Within r2SCAN+rVV10, Pm-3m NiAl(110) on C2/m Al2O3(100) (remark: this method failed a lab check: work of separation) is found to have a work of separation of 0.515 J/m².

the gallium phosphide (110)/CdZnTe$_{2}$ (100) [zincblende (110)] interface was studied in r2SCAN+rVV10, where its work of separation equals 0.491 J/m², its d$_{min}$ (film–substrate) equals 2.49 angstrom and its dipole-induced potential shift at the interface equals 0.250 eV.

Within r2SCAN+rVV10, the copper(I) bromide (100)/SrMg$_{2}$Bi$_{2}$ (0001) interface is found to have a work of separation of 0.738 J/m², a d$_{min}$ (film–substrate) of 2.57 angstrom and a dipole-induced potential shift at the interface of 0.911 eV.

the terbium monotelluride (100)/tetragonal lead titanate (210) interface was studied in r2SCAN+rVV10, where its d$_{min}$ (film–substrate) equals 2.24 angstrom and its dipole-induced potential shift at the interface equals 0.215 eV.

Fm-3m Pt(100) on Pc Ag2ZnSiO4(010) was studied in r2SCAN+rVV10, where its d$_{min}$ (film–substrate) equals 2.05 angstrom and its dipole-induced potential shift at the interface equals 0.326 eV.

Within r2SCAN+rVV10, the palladium monogermanide (111)/SrPd$_{5}$ (10$\bar{1}$0) interface is found to have a work of separation of 3.44 J/m², a d$_{min}$ (film–substrate) of 2.36 angstrom and a work function difference (PdGe minus SrPd$_{5}$) of -0.607 eV.

LiSi$_{2}$N$_{3}$ [Cmc2$_{1}$] was studied in r2SCAN+rVV10, where its shear modulus of elasticity equals 132 GPa and its E equals 314 GPa.

Within r2SCAN+rVV10, Fm-3m BaSe(100) on Pnma Ca2Si(100) is found to have a work of separation of 0.982 J/m², a d$_{min}$ (film–substrate) of 2.79 angstrom and a dipole-induced potential shift at the interface of -0.0289 eV.